First-principles data

Compound	Symmetry	System	Theory	Remark	Substitution energy [eV]
monoclinic YSc5AlN7	Cm, no. 8	substitutional oxygen on the nitrogen site (site 2 of 7), 1 in 14	r2SCAN+D3(BJ)	-	-3.0
geikielite (MgTiO3)	R-3, no. 148	substitutional strontium on the magnesium site, 1 in 14	DFT-r2SCAN	doubtful: two programs disagree under PBEsol	0.7
orthorhombic CaV2O5	Pmmn, no. 59	substitutional scandium on the vanadium site, 1 in 8	BEEF-vdW	doubtful: it includes the strain energy of another functional's geometry	-2.1
Bi3Se4	R-3m	Ti substituting for Bi (site 1 of 2), 1 in 12	r2SCAN+D3(BJ)	-	-1.5
rock-salt NbC	Fm-3m, no. 225	substitutional cerium on the niobium site, 1 in 16	MACE-MPA-0 (machine-learned potential)	-	1.1
Sr2SbSnAs	P-1	Se substituting for As, 1 in 6	DFT-PBEsol	-	-1.1
trigonal HfZrNb2N4	P3m1, no. 156	substitutional bismuth on the niobium site (site 1 of 2), 1 in 8	r2SCAN+SOC	doubtful: it includes the strain energy of another functional's geometry	6.9
monoclinic Au5Ag4In6	Cm, no. 8	substitutional zinc on the indium site (site 1 of 6), 1 in 18	DFT-r2SCAN	-	0.6
tetragonal Ca2Pd4AlGe3	P-4m2, no. 115	substitutional indium on the aluminum site, 1 in 4	DFT-PBEsol	-	0.6
Cs3RbBr4	I4/mmm	Na substituting for Rb, 1 in 5	DFT (LDA)	doubtful: it includes the strain energy of another functional's geometry	0.8
cubic LaYRuPd	F-43m, no. 216	substitutional silver on the ruthenium site, 1 in 8	r2SCAN+rVV10	doubtful	-0.2
rhombohedral CdHg2Zn2S5	R3m, no. 160	substitutional indium on the cadmium site, 1 in 4	DFT (LDA)	-	0.5
tetragonal Y2ScAg	P4/mmm, no. 123	substitutional cadmium on the scandium site, 1 in 8	DFT-r2SCAN	-	-0.7
CuAu-type CuInS2	-	substitutional iron on the indium site, 1 in 8	PET-OMat-S+D3(BJ) (machine-learned potential)	-	0.7
tetragonal GaSn2Sb	I-42d, no. 122	substitutional lead on the gallium site, 1 in 8	DFT-PBEsol	-	0.7
rhombohedral Ca4Zr3TaN8	R-3m, no. 166	substitutional arsenic on the nitrogen site (next to 3 Ca and 3 Zr), 1 in 16	DFT (LDA)	doubtful: it includes the strain energy of another functional's geometry	5.0
hexagonal Ce3TiSb5	P63/mcm, no. 193	substitutional indium on the antimony site (8-fold site), 1 in 20	PET-OMat-S (machine-learned potential)	-	0.9
gamma-Ni	-	substitutional rhenium dopant, 1 in 27	vdW-DF-cx	doubtful: it includes the strain energy of another functional's geometry	0.0
hexagonal MgCu2In	P63/mmc, no. 194	substitutional nickel on the copper site, 1 in 12	DFT-PBEsol	-	-0.1
Ba2PdZn4Ge3	C222	Ga substituting for Zn (site 1 of 3), 1 in 12	DFT-PBEsol	-	-0.1
rhombohedral In2Al5P3As4	R3m, no. 160	substitutional silicon on the phosphorus site (next to 4 Al), 1 in 9	DFT-PBEsol	doubtful: it relaxed to a cell whose proportions differ from the given one's by over 8%	2.3
orthorhombic La3IrO7	Cmcm, no. 63	substitutional platinum on the iridium site, 1 in 4	SevenNet-0 (machine-learned potential)	-	0.7
HfCrCo	Amm2	Fe substituting for Co (next to 2 Co, 4 Cr and 6 Hf), 1 in 12	PET-OMat-S (machine-learned potential)	-	0.1
Pt3Cu2Al3	P4mm	Au substituting for Cu (next to 8 Al and 4 Pt), 1 in 8	DFT-PBEsol	-	-0.4